{"compound": "pyrochlore Bi2Ti2O7", "method": "r2SCAN meta-GGA", "volume [Å³/atom]": 12.5}
{"compound": "monoclinic Ge9Sn2Si", "space_group": "Cm", "system": "+1.5% uniaxial strain parallel to [001]", "method": "GFN1-xTB (tight binding)", "volume [Å³/atom]": 25.4}
{"compound": "tetragonal CaMnPb2", "space_group": "I-4m2", "method": "SevenNet-l3i5 (machine-learned potential)", "volume [Å³/atom]": 26.8}
{"compound": "trigonal In2NP", "space_group": "P3m1", "method": "AM05", "volume [Å³/atom]": 20.2}